DFT results

Fe1 H6 Pb2 [#225]; LDA; E_form: 0.0 eV atom⁻¹
Ir1 Si2 [#12]; MACE-MPA-0 (machine-learned potential); E_form: -0.5 eV atom⁻¹
N1 Ni1 Zn1 [#123]; MACE-MPA-0 (machine-learned potential); E_form: 0.2 eV atom⁻¹
B6 Co12 La1 [#166]; GGA-PBEsol; E_form: -0.4 eV atom⁻¹
Be1 Se2 Zn1 [#26]; PET-OMAD-S (machine-learned potential); E_form: -0.7 eV atom⁻¹
Nb2 Ni3 Pt1 [#25]; SCAN (remark: doubtful: it includes the strain energy of another functional's geometry); E_form: -0.4 eV atom⁻¹
Mo3 Se7 Te1 V1 [#156]; r²SCAN+D3(BJ); E_form: -0.7 eV atom⁻¹
In7 Ti1 [#225]; GGA-PBEsol; E_form: 0.0 eV atom⁻¹
Mo2Pt2Se7Te [P3m1]; r²SCAN+rVV10 (remark: doubtful: it includes the strain energy of another functional's geometry); E_form: -0.4 eV atom⁻¹
Ir1 Ta2 W2 [#139]; r²SCAN; E_form: -0.2 eV atom⁻¹
Al2 In1 Po4 Tl1 [#125]; r²SCAN; E_form: -0.3 eV atom⁻¹
Ca1 Ge8 Mg3 O20 [#6]; r²SCAN; E_form: -2.2 eV atom⁻¹